Relaxed structures from a DFT study of Ti on Si's site at the Si core of the 90° Shockley partial in SiC (F-43m)

They can include metastable forms and reference structures, such as a clean host or a free molecule. Learned potentials proposed many of the starting structures, and made any amorphous part.

The defect in the dipole's cell (C288Si287Ti, charge -2), relaxed in r2SCAN:
576
Lattice="15.0888 -15.1411 0.0158 16.9147 15.1411 -0.0209 0 0 12.3218" pbc="T T T"
C 8.441 -7.883 0.016
Si 15.604 -7.251 0.005
C 15.641 -5.365 0.004
C 20.923 -5.38 0.006
Si 22.694 -4.784 0.022
Si 6.597 -4.704 0.008
Si 17.426 -4.731 0.003
C 22.749 -2.899 0.024
C 27.844 -2.916 0.007
C 6.515 -2.82 0.003
C 17.534 -2.844 0
Si 2.878 -2.196 0.009
Si 14.03 -2.197 0
C 7.768 -0.358 0.048
C 2.626 -0.307 0.019
C 14.295 -0.313 0
C 16.283 2.214 -0.002
C 27.265 2.158 0.004
C 11.074 2.348 -0.003
Si 18.082 2.843 -0.006
Si 29.041 2.831 -0.008
Si 12.83 2.897 0.001
C 18.157 4.736 0
C 23.549 4.683 0.028
C 12.872 4.766 0.007
Si 25.349 5.333 0.004
Si 9.348 5.391 -0.008
Si 14.635 5.376 0.003
Si 19.951 5.354 0.004
C 9.34 7.246 0
C 14.639 7.257 0.006
C 19.967 7.254 0.001
Si 11.105 7.853 0.02
Si 16.403 7.887 0
Si 21.756 7.886 0.006
C 11.081 9.717 0.048
C 16.364 9.777 -0.005
C 21.727 9.786 -0.004
Si 12.826 10.355 0.005
Si 18.129 10.409 -0.008
C 18.031 12.301 -0.017
Si 6.045 0.358 0.056
Si 10.902 0.5 0.124
Si 23.539 2.757 0.064
Si 24.518 -2.323 0.171
C 25.055 -0.498 0.605
Si 8.804 0.501 1.239
C 26.59 -0.494 1.315
C 13.051 -12.936 1.544
Si 14.813 -12.294 1.548
C 14.736 -10.406 1.547
C 20.029 -10.364 1.534
Si 11.128 -9.802 1.55
Si 16.504 -9.769 1.547
C 11.128 -7.888 1.546
C 16.488 -7.885 1.545
C 21.772 -7.877 1.543
Si 12.926 -7.251 1.548
Si 18.258 -7.247 1.543
C 12.963 -5.353 1.546
C 18.288 -5.368 1.543
C 7.549 -5.302 1.546
Si 9.37 -4.671 1.518
Si 14.768 -4.727 1.544
Si 20.06 -4.75 1.546
C 20.145 -2.868 1.539
C 9.417 -2.755 1.47
C 14.877 -2.838 1.545
Si 11.338 -2.154 1.526
Si 16.692 -2.202 1.539
C 22.17 -0.38 1.49
C 16.939 -0.317 1.524
Si 18.76 0.313 1.496
Si 30.173 0.313 1.507
C 3.257 2.231 1.534
C 13.653 2.222 1.542
C 18.964 2.202 1.528
C 8.455 2.324 1.491
Si 15.432 2.849 1.54
Si 20.793 2.806 1.532
Si 4.981 2.908 1.521
Si 10.208 2.947 1.533
C 15.5 4.739 1.543
C 20.849 4.712 1.542
C 26.243 4.666 1.538
C 10.224 4.797 1.543
Si 6.696 5.409 1.516
Si 11.995 5.38 1.546
Si 17.279 5.367 1.541
C 17.292 7.261 1.541
C 22.667 7.252 1.549
Si 13.75 7.872 1.547
Si 19.072 7.89 1.54
C 13.714 9.75 1.548
C 19.04 9.787 1.535
Si 15.463 10.395 1.536
Si 20.82 10.429 1.534
C 15.369 12.281 1.522
Si 17.109 12.931 1.521
C 16.889 14.822 1.512
Si 23.544 -7.29 1.552
Si 7.544 -7.232 1.558
C 23.539 -5.443 1.56
Si 25.288 -4.837 1.626
C 3.819 -2.816 1.555
Si 21.917 -2.269 1.553
Si 26.962 -2.329 1.554
Si 5.605 -2.143 1.565
C 5.287 -0.257 1.624
C 11.75 -0.294 1.582
Si 3.464 0.344 1.568
Si 13.503 0.329 1.555
Si 26.264 2.729 1.552
Si 22.653 5.329 1.567
C 11.99 7.245 1.558
C 25.26 -2.994 1.715
C 24.382 2.108 1.656
Si 23.915 0.234 1.868
C 9.131 -0.277 2.94
Si 8.612 -2.106 3.032
C 29.277 -0.336 3.008
Si 21.335 0.271 3.018
Si 27.399 0.265 2.962
Si 7.58 2.953 3.027
C 15.711 -12.926 3.088
Si 17.461 -12.283 3.092
C 12.048 -10.424 3.087
C 17.392 -10.401 3.087
Si 13.831 -9.78 3.086
Si 19.147 -9.756 3.083
C 8.442 -7.886 3.095
C 13.82 -7.888 3.085
C 19.127 -7.885 3.084
Si 15.603 -7.253 3.085
Si 20.89 -7.268 3.083
Si 10.238 -7.233 3.085
C 15.641 -5.366 3.084
C 20.899 -5.413 3.087
C 10.259 -5.313 3.075
Si 22.663 -4.842 3.093
Si 12.08 -4.706 3.087
Si 17.426 -4.731 3.083
Si 6.655 -4.637 3.091
C 22.672 -3.017 3.089
C 27.846 -2.903 3.101
C 12.166 -2.807 3.095
C 17.532 -2.847 3.079
C 6.646 -2.666 3.088
Si 2.862 -2.198 3.086
Si 14.027 -2.19 3.089
Si 19.318 -2.22 3.077
C 2.607 -0.307 3.088
C 14.303 -0.31 3.105
C 19.546 -0.333 3.055
Si 0.814 0.323 3.07
Si 10.893 0.35 3.103
Si 16.108 0.321 3.082
C 11.026 2.241 3.066
C 16.292 2.213 3.077
C 21.659 2.159 3.096
C 27.241 2.162 3.063
C 5.823 2.354 3.07
Si 18.09 2.841 3.073
Si 29.029 2.82 3.059
Si 12.801 2.854 3.079
C 12.852 4.738 3.085
C 18.164 4.737 3.078
C 23.547 4.682 3.128
C 7.579 4.807 3.05
Si 25.35 5.328 3.086
Si 9.344 5.401 3.077
Si 14.625 5.362 3.083
Si 19.959 5.358 3.082
C 14.631 7.246 3.085
C 9.337 7.255 3.084
C 19.978 7.266 3.079
Si 11.107 7.847 3.103
Si 16.398 7.881 3.08
Si 21.772 7.904 3.084
C 11.089 9.7 3.13
C 16.359 9.771 3.076
C 21.762 9.83 3.074
Si 12.825 10.357 3.094
Si 18.123 10.405 3.073
C 18.021 12.295 3.063
Si 14.463 12.916 3.054
Si 6.01 0.5 3.207
Si 23.529 2.759 3.185
Si 24.352 -2.346 3.268
C 23.845 -0.514 3.73
Si 8.11 0.508 4.255
C 22.304 -0.5 4.404
C 26.733 -0.381 4.547
C 13.034 -12.939 4.621
Si 14.804 -12.298 4.627
C 14.731 -10.409 4.628
C 20.027 -10.362 4.632
Si 11.147 -9.782 4.63
Si 16.5 -9.771 4.627
C 11.139 -7.88 4.624
C 16.484 -7.887 4.626
C 21.775 -7.877 4.624
Si 18.253 -7.25 4.625
Si 23.544 -7.281 4.639
Si 7.544 -7.233 4.636
Si 12.932 -7.247 4.624
C 12.969 -5.354 4.622
C 18.282 -5.374 4.625
C 23.541 -5.427 4.646
C 7.55 -5.303 4.63
Si 20.054 -4.762 4.625
Si 9.368 -4.668 4.624
Si 14.771 -4.728 4.625
C 20.131 -2.89 4.621
C 3.804 -2.831 4.62
C 14.884 -2.842 4.624
C 9.406 -2.741 4.624
Si 21.899 -2.325 4.612
Si 26.956 -2.272 4.631
Si 16.694 -2.202 4.62
Si 5.574 -2.146 4.622
C 16.942 -0.318 4.62
Si 3.412 0.335 4.64
Si 13.456 0.338 4.645
Si 18.74 0.317 4.603
Si 30.147 0.309 4.569
C 3.251 2.23 4.62
C 13.648 2.223 4.621
C 18.953 2.208 4.616
C 8.439 2.32 4.556
Si 15.432 2.846 4.617
Si 20.774 2.821 4.621
Si 26.335 2.807 4.636
Si 4.978 2.91 4.621
Si 10.2 2.902 4.602
C 15.499 4.737 4.621
C 20.842 4.722 4.627
C 26.278 4.709 4.621
C 10.217 4.769 4.611
Si 22.647 5.341 4.647
Si 6.697 5.404 4.6
Si 11.988 5.369 4.627
Si 17.28 5.364 4.619
C 11.987 7.237 4.639
C 17.291 7.257 4.619
C 22.665 7.259 4.629
Si 13.749 7.865 4.627
Si 19.071 7.886 4.619
C 13.715 9.742 4.627
C 19.036 9.781 4.612
Si 15.461 10.395 4.615
Si 20.815 10.421 4.612
C 15.366 12.285 4.601
Si 17.105 12.931 4.6
C 16.879 14.824 4.582
Si 25.297 -4.826 4.684
C 25.275 -2.974 4.74
Si 11.305 -2.154 4.654
C 5.156 -0.282 4.67
C 11.611 -0.271 4.69
C 24.555 2.141 4.741
Si 24.985 0.26 4.953
C 7.809 -0.291 5.953
Si 21.508 0.261 6.049
Si 8.32 -2.146 6.091
C 19.635 -0.336 6.102
C 29.358 -0.34 6.126
Si 27.564 0.264 6.081
C 21.69 2.16 6.137
C 5.873 2.256 6.143
Si 7.592 2.933 6.107
C 7.579 4.79 6.132
C 18.026 12.298 6.143
Si 14.468 12.907 6.143
C 15.705 -12.927 6.168
Si 17.455 -12.283 6.17
C 12.052 -10.417 6.171
C 17.392 -10.397 6.168
Si 13.833 -9.776 6.171
Si 19.146 -9.74 6.164
C 8.441 -7.885 6.176
C 13.819 -7.884 6.168
C 19.133 -7.869 6.165
Si 15.604 -7.251 6.168
Si 20.902 -7.253 6.166
Si 10.24 -7.245 6.164
C 15.641 -5.365 6.167
C 20.923 -5.38 6.169
C 10.272 -5.338 6.15
Si 22.694 -4.784 6.184
Si 6.6 -4.7 6.169
Si 12.09 -4.714 6.163
Si 17.425 -4.73 6.166
C 22.749 -2.899 6.185
C 27.843 -2.917 6.168
C 6.52 -2.809 6.16
C 12.195 -2.826 6.164
C 17.534 -2.844 6.162
Si 2.87 -2.197 6.168
Si 14.033 -2.198 6.164
Si 19.33 -2.217 6.153
C 2.603 -0.31 6.184
C 14.304 -0.314 6.165
Si 0.804 0.322 6.16
Si 16.1 0.324 6.153
Si 6.04 0.357 6.165
C 16.286 2.214 6.159
C 27.265 2.157 6.166
C 11.082 2.349 6.152
Si 18.084 2.843 6.155
Si 23.539 2.757 6.225
Si 29.04 2.831 6.154
Si 12.835 2.898 6.16
C 18.158 4.736 6.161
C 23.549 4.683 6.189
C 12.872 4.767 6.167
Si 25.349 5.331 6.165
Si 9.346 5.387 6.151
Si 14.635 5.376 6.163
Si 19.952 5.355 6.165
C 9.339 7.243 6.159
C 14.638 7.257 6.167
C 19.968 7.255 6.162
Si 11.104 7.851 6.181
Si 16.402 7.887 6.16
Si 21.757 7.887 6.166
C 11.08 9.715 6.208
C 16.362 9.775 6.156
C 21.729 9.789 6.155
Si 12.825 10.354 6.166
Si 18.127 10.408 6.152
Si 24.517 -2.323 6.332
Si 10.929 0.497 6.276
C 25.055 -0.499 6.766
Si 8.828 0.494 7.285
C 26.589 -0.494 7.477
C 9.4 -2.761 7.599
C 8.462 2.311 7.621
C 13.051 -12.936 7.707
Si 14.813 -12.294 7.71
C 14.736 -10.406 7.71
C 20.03 -10.367 7.692
Si 11.128 -9.802 7.712
Si 16.504 -9.769 7.709
C 11.127 -7.888 7.709
C 16.488 -7.885 7.707
C 21.775 -7.885 7.702
Si 12.926 -7.251 7.71
Si 23.544 -7.294 7.713
Si 7.542 -7.235 7.717
Si 18.258 -7.248 7.706
C 12.962 -5.354 7.709
C 18.288 -5.369 7.705
C 23.539 -5.445 7.721
C 7.545 -5.308 7.705
Si 20.06 -4.75 7.709
Si 9.363 -4.675 7.667
Si 14.768 -4.727 7.706
C 20.145 -2.868 7.701
C 3.817 -2.819 7.712
C 14.877 -2.838 7.709
Si 21.917 -2.269 7.715
Si 26.962 -2.33 7.715
Si 5.601 -2.153 7.717
Si 16.692 -2.202 7.702
Si 11.328 -2.147 7.683
C 22.17 -0.38 7.651
C 5.298 -0.269 7.739
C 11.761 -0.289 7.74
C 16.941 -0.317 7.687
Si 3.47 0.34 7.711
Si 13.508 0.331 7.718
Si 18.76 0.313 7.659
Si 30.172 0.312 7.672
C 3.258 2.227 7.69
C 13.656 2.224 7.702
C 18.964 2.202 7.69
Si 26.264 2.729 7.713
Si 15.433 2.85 7.701
Si 20.793 2.806 7.694
Si 4.981 2.904 7.675
Si 10.209 2.948 7.684
C 15.501 4.74 7.703
C 20.848 4.711 7.703
C 26.242 4.665 7.699
C 10.224 4.798 7.699
Si 22.653 5.329 7.728
Si 6.7 5.397 7.675
Si 11.995 5.381 7.706
Si 17.28 5.367 7.701
C 11.99 7.245 7.718
C 17.293 7.261 7.701
C 22.666 7.25 7.709
Si 13.75 7.872 7.708
Si 19.072 7.889 7.701
C 13.713 9.75 7.709
C 19.039 9.786 7.695
Si 15.463 10.395 7.697
Si 20.819 10.426 7.694
C 15.369 12.281 7.684
Si 17.108 12.93 7.683
C 16.888 14.822 7.679
Si 25.288 -4.838 7.786
C 24.382 2.108 7.817
C 25.26 -2.994 7.876
Si 23.915 0.234 8.029
C 9.124 -0.325 8.938
Si 27.399 0.265 9.123
C 15.716 -12.926 9.249
C 12.048 -10.423 9.25
C 17.396 -10.403 9.248
Si 13.831 -9.78 9.248
Si 19.151 -9.761 9.245
C 13.82 -7.888 9.247
C 19.13 -7.889 9.245
Si 15.603 -7.253 9.247
Si 20.893 -7.274 9.244
Si 10.235 -7.228 9.246
C 15.641 -5.367 9.246
C 20.9 -5.416 9.247
C 10.253 -5.303 9.234
Si 12.076 -4.702 9.247
Si 17.426 -4.731 9.244
Si 6.649 -4.646 9.249
C 17.532 -2.848 9.241
C 6.635 -2.686 9.241
Si 2.869 -2.198 9.247
Si 14.023 -2.189 9.249
Si 19.318 -2.22 9.239
Si 8.59 -2.124 9.166
C 2.631 -0.307 9.247
C 19.546 -0.333 9.217
C 29.277 -0.336 9.171
Si 0.826 0.324 9.232
Si 16.107 0.321 9.246
Si 21.335 0.271 9.18
Si 10.872 0.363 9.24
C 16.29 2.213 9.239
C 27.241 2.163 9.225
C 5.824 2.345 9.22
C 11.023 2.254 9.223
Si 18.089 2.841 9.234
Si 29.029 2.821 9.221
Si 7.588 2.913 9.181
Si 12.8 2.859 9.237
C 12.855 4.742 9.245
C 18.163 4.737 9.239
C 7.585 4.787 9.207
Si 25.349 5.328 9.247
Si 9.345 5.397 9.237
Si 14.626 5.364 9.243
Si 19.958 5.357 9.243
C 14.633 7.248 9.246
C 9.338 7.252 9.244
C 19.976 7.264 9.24
Si 16.4 7.883 9.241
Si 21.77 7.901 9.245
C 16.361 9.773 9.237
C 21.758 9.824 9.234
Si 18.125 10.406 9.233
C 18.026 12.297 9.224
Si 14.463 12.917 9.216
Si 17.468 -12.286 9.252
C 8.44 -7.886 9.256
Si 22.664 -4.844 9.254
C 22.672 -3.018 9.25
C 27.846 -2.903 9.263
C 12.157 -2.803 9.254
C 14.303 -0.309 9.269
Si 6.046 0.483 9.294
C 21.659 2.159 9.257
Si 23.528 2.759 9.346
C 23.546 4.682 9.289
Si 11.108 7.847 9.264
C 11.089 9.7 9.29
Si 12.825 10.358 9.255
Si 24.352 -2.347 9.429
C 23.845 -0.514 9.891
Ti 8.222 0.414 10.521
C 22.304 -0.5 10.565
C 26.733 -0.381 10.708
Si 30.152 0.31 10.73
C 8.453 2.384 10.741
C 16.888 14.824 10.742
C 13.037 -12.939 10.782
Si 14.808 -12.299 10.787
C 14.733 -10.41 10.789
C 20.034 -10.37 10.792
Si 11.146 -9.779 10.791
Si 16.503 -9.772 10.787
C 11.136 -7.875 10.785
C 16.485 -7.888 10.787
C 21.778 -7.883 10.784
Si 18.255 -7.252 10.785
Si 23.546 -7.283 10.8
Si 7.543 -7.234 10.797
Si 12.931 -7.245 10.784
C 12.966 -5.352 10.782
C 18.283 -5.375 10.785
C 23.541 -5.428 10.807
C 7.546 -5.305 10.791
Si 20.054 -4.763 10.784
Si 25.297 -4.826 10.845
Si 9.358 -4.659 10.785
Si 14.77 -4.727 10.786
C 20.132 -2.891 10.782
C 3.811 -2.827 10.782
C 14.881 -2.842 10.784
C 9.389 -2.716 10.789
Si 21.9 -2.326 10.773
Si 26.956 -2.272 10.792
Si 5.588 -2.153 10.782
Si 16.693 -2.202 10.78
Si 11.291 -2.148 10.811
C 5.223 -0.275 10.826
C 11.58 -0.264 10.843
C 16.941 -0.318 10.782
Si 3.448 0.338 10.797
Si 13.444 0.343 10.801
Si 18.74 0.317 10.764
C 3.261 2.228 10.781
C 13.642 2.226 10.782
C 18.952 2.207 10.778
Si 15.429 2.847 10.778
Si 20.774 2.821 10.782
Si 26.334 2.808 10.797
Si 4.989 2.9 10.779
Si 10.208 2.924 10.765
C 15.499 4.738 10.782
C 20.842 4.722 10.788
C 26.277 4.71 10.782
C 10.229 4.786 10.774
Si 22.646 5.341 10.808
Si 6.705 5.394 10.759
Si 11.995 5.378 10.788
Si 17.279 5.365 10.78
C 11.992 7.243 10.8
C 17.292 7.258 10.78
C 22.664 7.258 10.79
Si 13.752 7.869 10.788
Si 19.072 7.886 10.78
C 13.717 9.744 10.788
C 19.038 9.783 10.773
Si 15.463 10.397 10.776
Si 20.817 10.421 10.774
C 15.369 12.287 10.762
Si 17.11 12.932 10.761
C 25.275 -2.974 10.901
C 24.555 2.142 10.902
Si 24.985 0.26 11.114
Si 21.508 0.261 12.21
Si 27.564 0.264 12.241
C 15.71 -12.927 12.329
Si 17.46 -12.284 12.331
C 12.052 -10.416 12.331
C 17.395 -10.398 12.328
Si 13.834 -9.776 12.33
Si 19.149 -9.743 12.323
C 13.819 -7.883 12.327
C 19.135 -7.87 12.325
Si 20.903 -7.253 12.324
Si 10.238 -7.24 12.325
C 10.268 -5.328 12.312
Si 12.088 -4.711 12.322
C 12.191 -2.822 12.32
Si 8.315 -2.152 12.314
Si 19.33 -2.217 12.313
C 19.635 -0.337 12.263
C 29.359 -0.339 12.285
Si 0.816 0.322 12.318
Si 16.095 0.324 12.311
C 21.69 2.16 12.298
C 5.879 2.257 12.316
Si 7.597 2.94 12.286
C 7.58 4.799 12.305
Si 14.469 12.908 12.303
